Simulation summary

When CoNiZr (Imma) is calculated with DFT-r2SCAN, the unsigned quadrupole coupling constant (QCC) of Co is 26.0 MHz, the highest zero-field quadrupole resonance frequency of the Co nuclei is 5.47 MHz, the principal EFG component V_zz at the Ni site is -3.42 ×10²¹ V/m², the (V_xx − V_yy)/V_zz at the Ni site is 0.20, the unsigned quadrupole coupling constant (QCC) of Ni is 13.4 MHz and the highest zero-field quadrupole resonance frequency of the Ni nuclei is 6.74 MHz.